Computed values

H_i in a stack of amorphous SiO₂ between Mo(110) electrodes at 1.8 excess O per square nanometre, 4.9 Å from the outer electrode plane, interface 1, amorphous SiO₂ region, 8.9×10¹³ per cm² by r²SCAN (remark: one site in one model; includes a wider rearrangement of the stack; only one void was searched; not checked against measurements) → ΔEf at the gate-electrode Fermi level, H₂ molecules as reference -1.31 eV